Simulation summary

Task: estimate the BEEF-vdW result for CuHfSc₂ (P4/mmm) (-1% uniaxial strain parallel to [001]).
Answer: DOS near E_F (about ±0.2 eV) 1.116 states/eV per atom, ⟨v_F⟩ 2.555 10⁵ m/s, strain energy 0.497 meV per atom and uniaxial stress (+ tensile, − compressive) -0.749 GPa

Task: estimate the hybrid DFT (HSE06) result for CuAuCaSi₂ (I4̄m2).
Answer: DOS near E_F (about ±0.2 eV) 0.252 states/eV per atom, Hill shear modulus 49.05 GPa, VRH Young's modulus 126.2 GPa, c11 168.0 GPa, c12 37.80 GPa and c13 73.47 GPa

Q: What does r2SCAN+SOC give for PtCu2Zn3 (P4/mmm) (on the lattice of PtAu2Zn3)?
A: The DOS near E_F (about ±0.2 eV) is 0.267 states/eV per atom.

Q: What does DFT-PBEsol give for Ga₃Ag₂Ta (P4mm) (remark: doubtful)?
A: The DOS near E_F (about ±0.2 eV) is 0.436 states/eV per atom.

Task: estimate the MS-PBEl result for Ga₂AuLa (R3̄m) (under biaxial strain of +3% in the (0001) plane).
Answer: DOS near E_F (about ±0.2 eV) 0.427 states/eV per atom, ⟨v_F⟩ 5.787 10⁵ m/s, strain energy 18.39 meV per atom and ⟨σ_∥⟩ (tension positive) 4.664 GPa

Q: What does DFT (LDA) give for Ta5V (P4/mmm) (+3% uniaxial strain along [110])?
A: The DOS near E_F (about ±0.2 eV) is 1.383 states/eV per atom, the strain energy is 8.096 meV per atom and the uniaxial stress (+ tensile, − compressive) is 4.771 GPa.

Q: What does PBEsol+SOC give for MnAlO3 (R-3) (remark: not the ground state)?
A: The DOS near E_F (about ±0.2 eV) is 0.585 states/eV per atom, the largest on-site spin moment is 3.661 Bohr magnetons and the maximum on-site orbital magnetic moment (absolute value) is 0.014 Bohr magnetons.

Task: estimate the DFT (LDA) result for Zn₂La₂I (P6̄m2).
Answer: DOS near E_F (about ±0.2 eV) 0.977 states/eV per atom

Task: estimate the MS2 result for Cr₃Ge (Pm3̄n) (ε_biax = -3% in the (001) plane, all other strains zero).
Answer: DOS near E_F (about ±0.2 eV) 0.679 states/eV per atom, strain energy 45.18 meV per atom and ⟨σ_∥⟩ (tension positive) -22.55 GPa

Q: What does HSE06+D3(BJ) give for MoHfS₃Te (P3m1) (remark: doubtful: the cells may be in different spin or electronic states, so their differences needn't come from the stated change)?
A: The DOS near E_F (about ±0.2 eV) is 0.449 states/eV per atom.

Q: What does hybrid DFT (HSE06) give for AlZnPdTi (F4̄3m)?
A: The DOS near E_F (about ±0.2 eV) is 0.377 states/eV per atom, the ⟨v_F⟩ is 5.368 10⁵ m/s, the Hill shear modulus is 41.49 GPa, the VRH Young's modulus is 113.4 GPa, the c11 is 160.8 GPa and the c12 is 132.8 GPa.

Q: What does SCAN give for RhMoNbTa (P4mm)?
A: The DOS near E_F (about ±0.2 eV) is 0.711 states/eV per atom and the ⟨v_F⟩ is 4.080 10⁵ m/s.

Task: estimate the DFT-PBEsol result for AgRhW₂ (I4/mmm).
Answer: DOS near E_F (about ±0.2 eV) 0.929 states/eV per atom, ⟨v_F⟩ 3.597 10⁵ m/s, Hill shear modulus 91.28 GPa, VRH Young's modulus 246.0 GPa, c11 331.6 GPa and c12 302.4 GPa

Q: What does hybrid DFT (HSE06) give for Ga₃ZnY₃Ge₂ (P6̄2m)?
A: The DOS near E_F (about ±0.2 eV) is 0.253 states/eV per atom.

Q: What does PBEsol+SOC give for ZnAuYLa (F4̄3m)?
A: The DOS near E_F (about ±0.2 eV) is 0.873 states/eV per atom, the ⟨v_F⟩ is 3.763 10⁵ m/s, the Hill shear modulus is 23.34 GPa, the VRH Young's modulus is 63.17 GPa, the c11 is 95.64 GPa and the c12 is 59.83 GPa.

Q: What does HSEsol+SOC give for Cu₂PbSrO₂Se₂ (P3m1) (at the lattice parameters of SrPbCu₂O₂S₂)?
A: The DOS near E_F (about ±0.2 eV) is 0.469 states/eV per atom.

Task: estimate the DFT-PBEsol result for Sn3Si2 (Imm2) (-0.5% uniaxial strain along [010]).
Answer: DOS near E_F (about ±0.2 eV) 0.080 states/eV per atom, strain energy 0.207 meV per atom and uniaxial stress (+ tensile, − compressive) -0.402 GPa

Task: estimate the PBEsol+SOC result for Al₂Co₃V (P4/mmm) (at the lattice parameters of ZrCo₃Al₂).
Answer: DOS near E_F (about ±0.2 eV) 0.892 states/eV per atom, largest on-site spin moment 0.679 Bohr magnetons and maximum on-site orbital magnetic moment (absolute value) 0.023 Bohr magnetons

Task: estimate the DFT (r2SCAN) result for A15-type V₃Ge (-1.5% uniaxial strain parallel to [001]).
Answer: DOS near E_F (about ±0.2 eV) 1.332 states/eV per atom, strain energy 0.925 meV per atom and uniaxial stress (+ tensile, − compressive) -2.675 GPa

Q: What does r2SCAN+rVV10 give for TiMo₂Te₆ (R3̄) (at the lattice parameters of Hf₂TiTe₆)?
A: The DOS near E_F (about ±0.2 eV) is 0.472 states/eV per atom, the electron spin polarization in an energy window around E_F is 70.05 % and the largest on-site spin moment is 2.083 Bohr magnetons.

Q: What does hybrid DFT (HSE06) give for Pd2InGa (Fm-3m) (on the lattice of Pd2InAl)?
A: The DOS near E_F (about ±0.2 eV) is 0.306 states/eV per atom and the ⟨v_F⟩ is 11.25 10⁵ m/s.

Task: estimate the MS-PBEl result for diindium monoxide (In₂O) (P6₃mc) (at the lattice parameters of Sc₂O).
Answer: DOS near E_F (about ±0.2 eV) 0.297 states/eV per atom

Task: estimate the LDA+SOC result for Sc₂InYTe₂ (P4mm) (under biaxial strain of +0.8% in the (001) plane).
Answer: DOS near E_F (about ±0.2 eV) 1.001 states/eV per atom

Task: estimate the OFR2 result for Sr2PtAl2Ga (P-6m2).
Answer: DOS near E_F (about ±0.2 eV) 0.670 states/eV per atom

Q: What does DFT-PBEsol give for GaAu₂CdBa (I4̄m2)?
A: The DOS near E_F (about ±0.2 eV) is 0.535 states/eV per atom, the Hill shear modulus is 14.61 GPa, the VRH Young's modulus is 40.84 GPa, the c11 is 82.93 GPa, the c12 is 52.04 GPa and the c13 is 61.10 GPa.

Q: What does hybrid DFT (HSE06) give for ScRhNi2 (P4/mmm) (remark: doubtful: it relaxed to a cell whose proportions differ from the given one's by over 8%)?
A: The DOS near E_F (about ±0.2 eV) is 0.224 states/eV per atom, the electron spin polarization in an energy window around E_F is -10.29 % and the largest on-site spin moment is 0.793 Bohr magnetons.

Task: estimate the DFT (r2SCAN) result for SnAlMg₄ (P4/mmm).
Answer: DOS near E_F (about ±0.2 eV) 0.331 states/eV per atom

Q: What does MS0 give for Nb₂WZr (Fm3̄m) (at the lattice parameters of ZrWMo₂)?
A: The DOS near E_F (about ±0.2 eV) is 1.202 states/eV per atom and the ⟨v_F⟩ is 5.404 10⁵ m/s.

Q: What does DFT (r2SCAN) give for AlCu₂Sc₃ (P4/mmm) (at the lattice parameters of Ti₃Cu₂Al)?
A: The DOS near E_F (about ±0.2 eV) is 0.831 states/eV per atom, the Drude plasma energy ħω_p averaged over directions is 5.408 eV, the ab-plane unscreened plasma frequency is 5.342 eV, the ħω_p,c is 5.538 eV, the product of resistivity and electron mean free path, averaged over directions is 8.507 10⁻¹⁶ Ω m² and the ab-plane ρ × λ is 8.766 10⁻¹⁶ Ω m².

Q: What does hybrid DFT (HSE06) give for TiScBa₂O₆ (Fm3̄m) (at the lattice parameters of Ba₂ScSnO₆)?
A: The DOS near E_F (about ±0.2 eV) is 0.521 states/eV per atom.

Task: estimate the DFT (r2SCAN) result for HfRhSi2 (Pmn21).
Answer: DOS near E_F (about ±0.2 eV) 0.355 states/eV per atom

Q: What does hybrid DFT (HSE06) give for Al₂Mn (P4/mmm) (at the lattice parameters of MnGa₂)?
A: The DOS near E_F (about ±0.2 eV) is 0.329 states/eV per atom, the electron spin polarization in an energy window around E_F is -12.68 % and the largest on-site spin moment is 3.683 Bohr magnetons.